First-principles data

Q: What does PBE give for the (001) face of nickel monoaluminide (NiAl) (space group Pmmn) (10.2 Å film)?
A: The E_surf is 1.22 J/m².

Q: What does PET-MAD-S 1.6 (machine-learned potential) give for the (010) face of TaNb3Ru4 (space group Cmmm) (18.0 Å film)?
A: The E_surf is 2.99 J/m².

Task: estimate the PBEsol result for the (010) face of Ga3As2Sb (space group Imm2) (12.3 Å film).
Answer: E_surf 0.69 J/m²

Task: estimate the PBE result for the (001) face of pseudobrookite magnesium dititanate (5.1 Å film).
Answer: E_surf 1.12 J/m²

Q: What does PBE give for the (010) face of bismuth antimonate (BiSbO4) (space group Cmmm) (3.7 Å film)?
A: The E_surf is 0.68 J/m².

Q: What does rigid-ion Morse (force field) give for the (010) face of Al2GeSiO7 (space group Cm) (7.8 Å film)?
A: The E_surf is 2.41 J/m².

Q: What does RPBE give for the (100) face of SnSiO4 (space group Pmn2_1) (7.5 Å film) (remark: doubtful: it includes the strain energy of another functional's geometry)?
A: The E_surf is 1.11 J/m².

Q: What does PET-MAD-S 1.6 (machine-learned potential) give for the (11-20) surface of CaAgAs (space group P63/mmc) (8.8 Å film)?
A: The E_surf is 0.91 J/m².